PBE+D3(BJ) run on HfSn2Se6 [C2/m], sheet, 2 layers finished: mean NN distance = 2.700 Å, thickness t measured between outermost atomic centres = 9.307 Å, average spacing between neighboring layers = 6.090 Å